Relaxed structures from a DFT study of a Ga vacancy near the interface of SiO2 on GaN(1-100)

They can include metastable forms and reference structures, such as a clean host or a free molecule. Learned potentials proposed many of the starting structures, and made any amorphous part.

A periodic cell (Ga79H4N80O70Si35, charge +3), relaxed in r2SCAN:
268
Lattice="12.7344 0 0 0 10.3688 0 -0.7418 0.9081 25.2844" pbc="T T T"
N 10.894 4.66 0.425
N 10.533 9.747 0.508
N 1.739 9.966 0.459
Ga 10.919 2.645 0.602
N 4.579 4.871 0.618
Ga 10.943 7.915 0.623
Ga 1.374 8.077 0.579
Ga 1.422 2.777 0.671
N 7.711 4.619 0.696
N 1.409 4.758 0.654
Ga 7.747 8.023 0.688
Ga 4.604 2.919 0.79
Ga 4.54 8.091 0.774
N 4.631 10.041 0.761
N 7.678 9.988 0.839
Ga 7.737 2.714 0.939
Ga 9.344 5.334 1.537
Ga 12.485 5.401 1.457
N 12.53 2.401 1.613
Ga 6.172 5.445 1.639
Ga 2.971 5.497 1.579
N 9.335 7.29 1.633
N 12.55 7.382 1.592
Ga 9.344 0.214 1.72
Ga 2.994 0.32 1.686
N 9.399 2.143 1.737
N 3.002 2.257 1.683
N 2.92 7.444 1.671
N 6.161 7.396 1.668
Ga 6.141 0.291 1.803
N 6.117 2.221 1.827
N 2.976 4.835 3.429
N 9.346 4.778 3.423
N 12.509 4.816 3.364
Ga 12.533 8.025 3.422
Ga 9.372 2.827 3.526
Ga 12.518 2.83 3.458
Ga 2.975 2.881 3.501
N 6.153 4.82 3.488
Ga 2.943 8.048 3.497
Ga 6.158 8.018 3.512
Ga 9.35 7.976 3.469
N 9.344 9.934 3.527
N 2.978 10.007 3.495
Ga 6.154 2.872 3.602
N 12.533 9.927 3.648
N 6.15 9.968 3.582
Ga 1.364 5.443 4.347
Ga 10.94 0.248 4.409
Ga 1.383 0.285 4.393
N 1.377 2.232 4.401
N 10.956 2.197 4.434
Ga 7.765 5.432 4.391
Ga 10.936 5.422 4.357
Ga 4.551 5.462 4.399
N 1.365 7.395 4.418
N 4.544 7.409 4.421
N 7.758 7.379 4.418
N 10.953 7.371 4.395
Ga 7.761 0.242 4.452
Ga 4.549 0.27 4.454
N 4.543 2.223 4.46
N 7.773 2.199 4.453
Ga 1.369 2.858 6.24
N 1.367 4.811 6.201
N 4.561 4.814 6.239
N 7.761 4.799 6.234
N 10.936 4.8 6.21
Ga 10.956 8.017 6.244
Ga 7.768 2.848 6.278
Ga 10.937 2.845 6.26
Ga 4.559 2.864 6.279
Ga 1.372 8.032 6.258
Ga 4.55 8.033 6.269
Ga 7.759 8.021 6.263
N 1.385 9.988 6.251
N 4.552 9.985 6.276
N 7.753 9.973 6.279
N 10.939 9.972 6.265
Ga 2.954 5.449 7.145
Ga 2.966 0.264 7.179
Ga 6.151 0.256 7.168
N -0.211 2.203 7.166
N 2.961 2.211 7.159
N 6.163 2.209 7.171
N 9.351 2.205 7.194
Ga 6.165 5.441 7.157
Ga 9.353 5.432 7.166
Ga 12.518 5.44 7.157
N -0.198 7.394 7.209
N 2.957 7.401 7.206
N 6.149 7.391 7.17
N 9.363 7.383 7.162
Ga -0.204 10.621 7.173
Ga 9.346 10.623 7.179
Ga -0.227 2.846 8.996
Ga 9.343 2.845 9.037
Ga 2.965 2.854 8.983
Ga 6.173 2.854 9.004
N -0.219 4.801 8.996
N 2.956 4.807 8.978
N 6.171 4.803 8.996
N 9.353 4.793 9.005
Ga 6.148 8.02 9.016
Ga 9.372 8.019 9.002
N -0.201 9.971 9.011
N 2.961 9.976 9.012
N 6.147 9.972 8.994
N 9.352 9.975 9.003
Ga -0.181 8.018 9.071
Ga 2.957 8.027 9.07
N 1.374 2.181 9.867
N 4.568 2.191 9.873
N 10.933 2.204 9.949
Ga 4.56 5.446 9.885
Ga 1.367 5.46 9.92
N 7.763 7.364 9.869
Ga 1.38 10.597 9.944
Ga 4.561 10.611 9.91
Ga 7.741 10.634 9.892
Ga 10.941 10.617 9.928
N 7.741 2.217 9.962
Ga 7.769 5.412 9.95
Ga 10.93 5.417 9.964
N 4.554 7.397 9.984
N 10.953 7.372 9.959
N 1.4 7.407 10.087
Ga 1.368 2.874 11.651
Ga 4.565 2.852 11.679
N 1.359 4.828 11.725
N 4.561 4.802 11.685
Ga 7.774 8.03 11.664
N 10.949 9.949 11.736
N 4.541 9.951 11.741
N 7.727 9.977 11.681
Ga 7.718 2.838 11.832
Ga 10.938 2.851 11.793
N 7.784 4.778 11.806
N 10.91 4.796 11.809
Ga 10.955 7.997 11.792
N 1.394 9.925 11.79
Ga 4.577 8.007 11.86
Ga 1.407 7.992 12.039
N 2.952 2.209 12.521
N -0.164 2.14 12.613
N 6.245 7.331 12.627
Ga 9.328 10.585 12.614
N 6.091 2.139 12.728
N 9.339 2.147 12.656
Ga 2.981 5.404 12.663
Ga 6.148 5.375 12.672
N 9.318 7.419 12.662
Ga -0.22 10.549 12.716
Ga 2.973 10.63 12.669
Ga 6.159 10.553 12.686
Ga -0.218 5.362 12.774
Ga 9.345 5.44 12.822
N -0.244 7.316 12.921
N 3.093 7.363 13.097
H 9.369 2.421 13.642
Si 2.889 2.851 14.18
O 2.877 4.434 14.159
O 5.961 4.401 14.191
O 6.081 9.539 14.195
O 9.144 9.774 14.202
H 3.003 10.178 14.194
Si 0.034 2.737 14.259
Si 5.752 2.826 14.347
O -0.172 4.322 14.265
Si 6.365 7.966 14.281
Si 9.211 8.179 14.277
O -0.192 9.605 14.275
Si 12.153 8.07 14.54
O 9.494 5.017 14.581
O 1.51 2.252 14.773
O 4.265 2.319 14.819
Si 3.604 7.477 14.882
O 7.822 7.592 14.904
O 10.604 7.761 14.95
O 11.645 1.893 15.046
O 5.186 7.099 14.97
O 6.664 2.128 15.437
O 3.624 8.963 15.616
O 2.816 6.453 15.834
O 0.16 7.379 15.781
Si 9.377 4.685 16.157
O 7.907 4.112 16.468
Si 11.376 2.262 16.601
O 10.392 3.51 16.592
Si 7.29 2.677 16.823
O 8.271 1.451 17.105
O 0.053 2.697 17.24
O 9.626 5.853 17.235
Si 3.862 9.22 17.255
O 10.795 1.002 17.416
Si 0.077 7.599 17.405
Si 2.769 6.432 17.477
O 0.354 9.185 17.584
O 2.741 10.328 17.604
O 3.624 7.749 17.898
O 1.24 6.615 17.959
O 5.251 9.687 17.962
O 6.342 2.952 18.08
Si 9.363 1.03 18.177
O 3.418 5.127 18.161
O 11.46 7.286 18.21
Si 1.405 10.014 18.475
Si 10.106 6.509 18.63
O 9.034 9.96 18.746
Si 0.428 2.524 18.806
O 0.811 0.989 19.093
O 1.624 3.506 19.123
O 8.898 7.45 19.134
O 9.384 2.177 19.324
O 4.14 2.794 19.304
Si 3.106 4.024 19.324
Si 5.722 2.557 19.51
Si 5.613 9.855 19.571
O 11.911 2.942 19.717
O 1.826 9.019 19.652
O 6.032 1.019 19.846
Si 8.528 8.861 19.798
O 10.426 5.558 19.928
O 6.916 8.969 19.993
Si 10.583 2.354 20.401
O 4.301 9.542 20.494
O 6.327 3.429 20.745
O 3.193 4.631 20.814
O 3.281 7.2 20.832
Si 2.908 8.753 20.797
O 10.918 0.874 20.932
O 8.163 5.295 21.178
O 5.5 5.876 21.215
O 9.408 9.061 21.168
Si 9.76 5.024 21.311
O 10.073 3.44 21.482
Si 6.67 4.794 21.531
Si 3.895 5.892 21.489
O 12.053 8.931 21.745
Si 10.708 9.859 21.731
O 2.06 9.084 22.133
O 10.354 5.697 22.707
Si 0.573 9.246 22.752
O 3.509 5.832 23.081
O 0.325 10.841 23.071
O 6.649 4.693 23.17
O 10.505 10.339 23.266
O 8.148 11.085 23.631
O 2.697 0.983 23.655
O 5.434 11.122 23.817
O 8.284 6.6 23.953
Si 9.888 6.407 24.082
O 0.528 8.41 24.143
Si 9.671 0.962 24.182
Si 1.167 1.282 24.154
Si 6.894 5.867 24.238
O 5.65 6.877 24.157
Si 4.048 6.659 24.34
Si 4.047 1.359 24.421
O 10.124 2.495 24.393
O 0.786 2.822 24.364
O 10.501 7.842 24.394
Si 6.862 1.202 24.461
O 4.115 2.949 24.535
O 3.466 8.132 24.503
H 7.139 8.728 24.456
O 7.024 2.764 24.658
H 0.696 6.001 24.969

A periodic cell (Ga79H4N80O70Si35, charge +3), relaxed in r2SCAN:
268
Lattice="12.7344 0 0 0 10.3688 0 -0.7418 0.9081 25.2844" pbc="T T T"
N 10.921 4.609 0.409
N 10.633 9.778 0.506
Ga 10.904 2.627 0.566
Ga 1.529 2.743 0.616
N 1.408 4.707 0.588
N 4.575 4.926 0.612
Ga 10.848 7.945 0.551
Ga 7.738 8.058 0.637
N 7.709 4.633 0.679
Ga 4.515 8.134 0.733
N 4.536 10.096 0.723
Ga 4.683 2.986 0.769
Ga 1.244 8.387 0.785
N 7.676 10.022 0.835
Ga 7.772 2.722 0.916
Ga 12.477 5.381 1.362
N 1.097 10.339 1.448
Ga 9.334 5.345 1.517
Ga 2.949 5.569 1.523
N 12.509 7.374 1.526
N -0.003 2.011 1.629
Ga 6.183 5.494 1.623
N 9.319 7.275 1.605
N 6.127 7.441 1.632
N 2.831 7.565 1.612
Ga 9.375 0.181 1.651
Ga 3.058 0.466 1.726
N 9.443 2.138 1.727
N 3.078 2.359 1.673
Ga 6.144 0.305 1.752
N 0.052 0.59 1.788
N 6.146 2.241 1.807
N 12.522 4.802 3.308
N 9.346 4.778 3.406
N 2.985 4.91 3.387
Ga 12.512 7.6 3.394
Ga 9.334 7.956 3.421
Ga 9.362 2.843 3.492
Ga 12.546 2.834 3.451
Ga 3.038 2.972 3.486
N 6.16 4.848 3.464
Ga 6.163 8.033 3.481
Ga 2.962 8.077 3.48
N 9.357 9.924 3.491
N 3.031 10.044 3.5
N 6.16 9.985 3.54
Ga 6.178 2.899 3.581
Ga 7.741 0.252 4.434
N 7.792 2.205 4.437
N 10.984 2.206 4.411
N 1.415 2.28 4.393
N 4.564 2.256 4.448
Ga 1.395 5.426 4.352
Ga 7.765 5.449 4.389
Ga 10.915 5.374 4.356
Ga 4.575 5.5 4.394
N 1.362 7.434 4.394
N 4.54 7.443 4.398
N 7.758 7.395 4.398
N 10.94 7.369 4.383
Ga 4.638 0.304 4.475
Ga 10.676 0.348 4.548
Ga 1.72 0.436 4.599
N 1.376 4.84 6.189
N 4.565 4.836 6.218
N 7.768 4.809 6.219
N 10.947 4.809 6.199
N 1.382 9.998 6.239
N 10.97 9.973 6.234
Ga 1.384 2.903 6.288
Ga 4.578 2.886 6.286
Ga 7.774 2.859 6.276
Ga 10.952 2.869 6.291
Ga 1.377 8.033 6.275
Ga 7.759 8.029 6.255
Ga 10.958 8.01 6.256
Ga 4.561 8.05 6.269
N 4.564 10.006 6.269
N 7.767 9.986 6.253
N 2.972 2.224 7.149
N 9.367 7.395 7.148
Ga -0.197 0.278 7.201
Ga 3.009 0.276 7.24
Ga 6.17 0.267 7.191
N -0.197 2.222 7.16
N 6.176 2.221 7.162
N 9.367 2.207 7.179
Ga 9.349 5.442 7.173
Ga -0.211 5.458 7.173
Ga 2.978 5.471 7.16
Ga 6.174 5.454 7.164
N -0.193 7.41 7.198
N 2.963 7.422 7.191
N 6.154 7.405 7.159
Ga 9.332 10.626 7.213
Ga -0.217 2.857 9.023
Ga 2.974 2.862 9.003
Ga 6.175 2.86 9.014
N -0.216 4.811 8.988
N 2.96 4.816 8.968
N 6.174 4.811 8.985
N 9.358 4.799 8.993
Ga 6.148 8.03 9.026
Ga 9.374 8.023 9.012
N -0.197 9.982 8.996
N 2.966 9.983 9.017
N 6.154 9.981 8.99
N 9.36 9.979 9.003
Ga 9.346 2.852 9.051
Ga -0.173 8.034 9.091
Ga 2.964 8.037 9.089
N 1.38 2.19 9.865
N 4.575 2.197 9.871
N 10.938 2.211 9.946
Ga 1.376 5.471 9.931
Ga 4.567 5.456 9.898
N 7.768 7.37 9.864
Ga 4.568 10.608 9.95
Ga 7.739 10.637 9.912
Ga 10.952 10.621 9.944
N 7.748 2.221 9.956
Ga 7.769 5.417 9.955
Ga 10.931 5.425 9.974
N 4.557 7.405 9.987
N 10.958 7.379 9.954
Ga 1.385 10.596 9.977
N 1.405 7.414 10.083
Ga 1.381 2.876 11.662
Ga 4.555 2.854 11.688
N 1.361 4.837 11.723
N 4.561 4.81 11.687
Ga 7.776 8.038 11.669
N 4.537 9.963 11.748
N 7.727 9.983 11.692
N 10.953 9.956 11.74
Ga 7.713 2.841 11.841
Ga 10.943 2.855 11.807
N 7.784 4.781 11.795
N 10.906 4.8 11.807
Ga 10.962 8.007 11.8
N 1.389 9.937 11.78
Ga 4.576 8.031 11.882
Ga 1.419 8.02 12.063
N 2.952 2.229 12.531
N -0.16 2.148 12.617
N 6.252 7.337 12.623
Ga 9.331 10.587 12.626
N 6.089 2.144 12.726
N 9.338 2.152 12.656
Ga 2.984 5.421 12.674
Ga 6.149 5.384 12.674
N 9.324 7.42 12.66
Ga -0.201 10.549 12.728
Ga 6.139 10.552 12.7
Ga -0.213 5.37 12.772
Ga 9.336 5.44 12.826
Ga 2.966 10.621 12.753
N -0.24 7.32 12.918
N 3.098 7.371 13.132
H 9.366 2.433 13.64
Si 2.889 2.869 14.182
O 5.992 4.409 14.193
O 2.868 4.456 14.167
O 6.091 9.535 14.21
O 9.173 9.769 14.211
H 2.898 10.266 14.224
Si 0.031 2.755 14.262
Si 5.755 2.838 14.342
O -0.209 4.335 14.264
Si 6.374 7.963 14.281
Si 9.223 8.173 14.28
O -0.216 9.602 14.288
Si 12.156 8.063 14.539
O 9.405 4.992 14.583
O 1.504 2.295 14.791
O 4.269 2.36 14.83
Si 3.634 7.468 14.938
O 7.832 7.591 14.904
O 11.646 1.892 15.043
O 5.212 7.069 14.959
O 10.61 7.731 14.953
O 6.668 2.118 15.419
O 3.684 8.904 15.732
O 0.179 7.358 15.768
O 2.87 6.426 15.9
Si 9.313 4.667 16.16
O 7.862 4.089 16.547
Si 11.341 2.26 16.587
O 10.33 3.483 16.568
Si 7.262 2.632 16.829
O 8.237 1.39 17.095
O 9.598 5.845 17.225
O -0.007 2.741 17.253
Si 3.881 9.158 17.338
O 10.775 0.988 17.407
Si 0.093 7.551 17.391
Si 2.774 6.395 17.533
O 0.417 9.122 17.602
O 2.791 10.297 17.717
O 1.223 6.542 17.969
O 3.57 7.719 18.036
O 6.298 2.835 18.092
O 5.273 9.608 18.059
Si 9.345 1.029 18.169
O 3.425 5.093 18.233
O 11.46 7.273 18.186
Si 1.411 10 18.502
Si 10.101 6.507 18.6
Si 0.39 2.517 18.8
O 9.02 10 18.844
O 0.743 0.97 19.041
O 1.612 3.46 19.135
O 8.921 7.472 19.136
O 9.365 2.235 19.26
O 4.124 2.742 19.366
Si 3.091 3.969 19.362
Si 5.709 2.501 19.543
Si 5.614 9.801 19.657
O 11.905 2.936 19.758
Si 8.53 8.852 19.845
O 1.757 9.097 19.791
O 10.419 5.556 19.906
O 5.995 0.972 19.951
O 6.925 8.933 20.088
Si 10.535 2.374 20.368
O 4.303 9.449 20.586
O 6.337 3.417 20.745
O 3.192 7.119 20.828
Si 2.895 8.683 20.831
O 10.804 0.865 20.871
O 3.153 4.553 20.872
O 8.142 5.332 21.145
O 5.457 5.849 21.201
O 9.4 9.017 21.242
Si 9.734 5.03 21.277
O 10.018 3.444 21.461
Si 6.661 4.798 21.508
Si 3.858 5.837 21.494
O 12.043 9.007 21.813
Si 10.646 9.908 21.752
O 0.627 0.893 22.215
O 2.044 8.938 22.23
Si 0.629 9.635 22.458
O 10.347 5.692 22.679
O 3.495 5.824 23.096
O 6.677 4.739 23.151
O 10.62 10.455 23.27
O 2.794 0.988 23.523
O 8.209 11.129 23.64
Si 1.218 1.266 23.668
O 5.457 11.157 23.839
O 8.318 6.636 23.987
Si 9.92 6.398 24.063
O 5.649 6.902 24.141
Si 9.732 1.002 24.237
Si 6.91 5.904 24.223
O 10.159 2.567 24.344
Si 4.053 6.68 24.325
O 0.658 10.017 24.25
Si 4.064 1.408 24.393
O 0.779 2.575 24.425
O 10.617 7.802 24.387
H 7.119 8.772 24.417
Si 6.908 1.223 24.46
O 4.053 2.997 24.508
O 3.409 8.131 24.491
O 7.016 2.794 24.634
H 0.693 5.915 24.894

A periodic cell (Ga79H4N80O70Si35, charge +3), relaxed in r2SCAN:
268
Lattice="12.7344 0 0 0 10.3688 0 -0.7418 0.9081 25.2844" pbc="T T T"
Ga 10.488 2.761 0.237
Ga 1.86 2.969 0.271
N 10.858 4.644 0.341
N 1.432 4.796 0.547
Ga 1.404 8.125 0.531
N 1.639 10.016 0.471
N 4.577 4.893 0.614
Ga 10.922 7.954 0.59
Ga 7.751 8.072 0.63
N 10.703 9.813 0.562
N 7.702 4.637 0.674
N 4.655 10.082 0.745
Ga 4.693 2.958 0.807
Ga 4.555 8.131 0.752
N 7.709 10.044 0.836
Ga 7.709 2.743 0.965
Ga 12.462 5.372 1.344
Ga 9.31 5.399 1.507
N 12.554 7.327 1.529
Ga 2.988 0.309 1.592
N 2.996 2.291 1.621
Ga 6.178 5.501 1.62
Ga 2.997 5.57 1.562
N 9.337 7.318 1.606
N 6.17 7.435 1.648
Ga 9.377 0.206 1.657
N 9.444 2.169 1.72
N 2.923 7.48 1.654
Ga 6.165 0.279 1.774
N 6.132 2.223 1.846
N 12.492 0.341 2.015
N 12.546 10.094 2.965
N 12.508 4.809 3.317
Ga 3.007 2.931 3.44
N 9.341 4.809 3.395
N 2.981 4.863 3.398
Ga 12.535 7.683 3.365
Ga 9.332 7.981 3.426
N 2.989 10.037 3.447
Ga 9.355 2.882 3.49
N 6.156 4.844 3.466
Ga 6.165 8.027 3.494
Ga 2.967 8.065 3.466
N 9.344 9.954 3.494
Ga 6.162 2.901 3.611
N 6.156 9.978 3.562
Ga 12.52 2.987 3.797
Ga 4.593 0.289 4.442
Ga 7.73 0.26 4.446
N 4.531 2.243 4.43
N 7.793 2.218 4.435
N 10.943 2.212 4.438
N 1.4 2.252 4.385
Ga 10.887 5.443 4.36
Ga 1.42 5.461 4.355
Ga 4.568 5.49 4.397
Ga 7.754 5.462 4.392
N 1.366 7.43 4.397
N 4.543 7.433 4.407
N 7.767 7.403 4.409
N 10.956 7.406 4.375
Ga 1.649 0.374 4.54
Ga 10.677 0.332 4.564
N 1.367 4.831 6.183
N 4.559 4.828 6.219
N 7.764 4.814 6.219
N 10.938 4.821 6.192
N 1.368 10 6.226
N 4.548 10.004 6.25
Ga 1.396 2.898 6.319
Ga 4.562 2.879 6.273
Ga 7.762 2.865 6.28
Ga 10.915 2.886 6.343
Ga 1.375 8.033 6.273
Ga 4.556 8.047 6.267
Ga 7.754 8.035 6.263
Ga 10.957 8.017 6.261
N 7.761 9.992 6.26
N 10.958 9.98 6.253
Ga -0.201 0.277 7.205
Ga 2.994 0.263 7.223
Ga 6.151 0.265 7.181
N -0.209 2.226 7.157
N 2.97 2.214 7.153
N 6.162 2.22 7.151
N 9.343 2.209 7.196
Ga 2.975 5.47 7.162
Ga 6.165 5.454 7.165
Ga 9.338 5.453 7.18
Ga 12.519 5.464 7.174
N -0.196 7.411 7.199
N 2.957 7.419 7.191
N 6.15 7.405 7.16
N 9.366 7.401 7.151
Ga 9.32 10.625 7.226
Ga -0.223 2.859 9.032
Ga 2.972 2.859 9.01
Ga 6.165 2.858 9.01
N -0.221 4.811 8.985
N 2.954 4.812 8.966
N 6.169 4.809 8.983
N 9.353 4.801 8.995
Ga 6.142 8.03 9.027
Ga 9.37 8.025 9.018
N -0.203 9.984 8.997
N 2.957 9.981 9.008
N 6.144 9.982 8.982
N 9.352 9.98 9.011
Ga 9.333 2.856 9.069
Ga -0.176 8.035 9.094
Ga 2.958 8.036 9.088
N 1.374 2.189 9.864
N 4.57 2.194 9.87
N 10.931 2.212 9.948
Ga 1.371 5.471 9.931
Ga 4.563 5.454 9.898
N 7.762 7.37 9.862
Ga 4.559 10.604 9.946
Ga 7.727 10.635 9.912
Ga 10.946 10.622 9.949
N 7.734 2.221 9.958
Ga 7.761 5.419 9.959
Ga 10.928 5.428 9.976
N 4.552 7.402 9.983
N 10.954 7.38 9.955
Ga 1.381 10.594 9.977
N 1.4 7.413 10.081
Ga 1.377 2.875 11.666
Ga 4.553 2.85 11.691
N 1.357 4.835 11.72
N 4.559 4.806 11.683
Ga 7.771 8.037 11.669
N 4.531 9.96 11.743
N 7.72 9.982 11.69
N 10.947 9.957 11.742
Ga 7.705 2.84 11.846
Ga 10.94 2.856 11.813
N 7.78 4.779 11.794
N 10.905 4.801 11.805
Ga 10.959 8.007 11.805
N 1.383 9.936 11.777
Ga 4.57 8.027 11.879
Ga 1.416 8.019 12.065
N 2.95 2.225 12.528
N -0.164 2.148 12.617
N 6.247 7.334 12.617
Ga 9.323 10.586 12.627
N 6.086 2.139 12.727
N 9.333 2.151 12.656
Ga 2.981 5.417 12.671
Ga 6.143 5.382 12.675
N 9.319 7.42 12.657
Ga 6.133 10.547 12.701
Ga -0.205 10.551 12.729
Ga -0.216 5.372 12.774
Ga 9.335 5.44 12.824
Ga 2.961 10.619 12.751
N -0.243 7.322 12.918
N 3.092 7.367 13.119
H 9.36 2.433 13.64
Si 2.89 2.863 14.183
O 2.874 4.449 14.162
O 5.992 4.403 14.19
O 6.088 9.528 14.206
O 9.158 9.766 14.21
H 2.887 10.266 14.221
Si 0.03 2.757 14.264
Si 5.757 2.832 14.347
O -0.199 4.338 14.262
Si 6.367 7.955 14.279
Si 9.215 8.171 14.279
O -0.223 9.605 14.286
Si 12.152 8.066 14.543
O 9.434 4.975 14.571
O 1.503 2.29 14.787
O 4.27 2.35 14.828
O 5.204 7.054 14.945
Si 3.627 7.464 14.927
O 7.826 7.58 14.898
O 10.604 7.733 14.947
O 11.639 1.905 15.043
O 6.678 2.119 15.422
O 3.688 8.906 15.698
O 0.17 7.363 15.771
O 2.851 6.426 15.88
Si 9.335 4.671 16.153
O 7.879 4.099 16.527
Si 11.354 2.266 16.596
O 10.355 3.501 16.593
Si 7.27 2.65 16.828
O 8.25 1.421 17.119
O 0.02 2.719 17.249
O 9.61 5.867 17.198
Si 3.889 9.165 17.308
O 10.784 0.997 17.409
Si 0.091 7.576 17.396
Si 2.779 6.407 17.519
O 0.39 9.157 17.578
O 2.787 10.297 17.666
O 1.235 6.578 17.966
O 3.614 7.714 17.992
O 5.285 9.625 18.015
O 6.294 2.877 18.076
Si 9.358 1.016 18.178
O 3.42 5.096 18.211
O 11.463 7.279 18.193
Si 1.421 9.997 18.482
Si 10.102 6.507 18.588
Si 0.408 2.51 18.803
O 9.047 9.954 18.779
O 0.793 0.974 19.064
O 1.602 3.488 19.139
O 8.909 7.445 19.133
O 9.379 2.163 19.327
O 4.11 2.74 19.333
Si 3.089 3.98 19.349
Si 5.695 2.507 19.516
Si 5.626 9.809 19.617
O 11.906 2.92 19.743
O 1.798 9.03 19.7
Si 8.548 8.846 19.82
O 6.01 0.982 19.902
O 10.407 5.53 19.879
O 6.942 8.949 20.054
Si 10.571 2.339 20.407
O 4.318 9.465 20.538
O 6.306 3.414 20.733
O 3.217 7.139 20.812
Si 2.901 8.709 20.803
O 3.177 4.563 20.856
O 10.903 0.866 20.963
O 8.133 5.295 21.153
O 5.463 5.861 21.221
O 9.433 9.028 21.194
Si 9.732 5.016 21.255
O 10.045 3.44 21.473
Si 6.643 4.782 21.503
Si 3.856 5.856 21.485
O 12.072 8.899 21.738
Si 10.732 9.836 21.742
O 2.093 9.023 22.17
O 10.325 5.716 22.653
Si 0.595 9.192 22.747
O 3.468 5.828 23.09
O 0.363 10.791 23.056
O 6.638 4.687 23.152
O 10.567 10.304 23.289
O 2.709 1.031 23.681
O 8.242 11.115 23.682
O 5.5 0.889 23.819
O 8.257 6.62 23.92
Si 9.861 6.461 23.999
O 5.63 6.881 24.135
O 0.524 8.347 24.142
Si 9.785 0.939 24.229
Si 1.149 1.232 24.167
O 0.736 2.819 24.222
Si 6.872 5.876 24.2
O 10.257 2.51 24.301
Si 4.034 6.678 24.318
Si 4.072 1.406 24.416
O 10.489 7.859 24.375
H 7.095 8.773 24.412
Si 6.948 1.262 24.471
O 4.11 3.008 24.537
O 3.456 8.146 24.505
O 7.223 2.828 24.681
H 0.675 6.189 24.919
